| Compound | Case | Functional | Remark | Result |
|---|---|---|---|---|
| F + Se system (two neutral atoms in free space) | lowest-energy electronic solution found, classical scattering integral over the repulsive part of the pair potential, energy as E_CM | scalar-relativistic Hartree-Fock | not checked against measurements | momentum-transfer cross section at 100 eV 2.60 Å²; momentum-transfer cross section at 300 eV 1.60 Å²; momentum-transfer cross section at 1000 eV 0.756 Å²; momentum-transfer cross section at 3000 eV 0.340 Å² |
| atomic Cl adsorbed on GaN(0001), with H on three in four of the top Ga atoms | θ = 0.95 nm⁻² | RPBE-D3//r²SCAN+rVV10 | not checked against measurements; a self-trapped state could be lower; the gap nearly closes, so it's sensitive to the cell and method; the slab has an unscreened polarization field; at best metastable, as a reacted form is lower in r2SCAN+rVV10 | electronic adsorption energy ΔE_ads, exothermic negative -1.97 eV; E_ad referenced to 0.5 Cl2 -0.68 eV |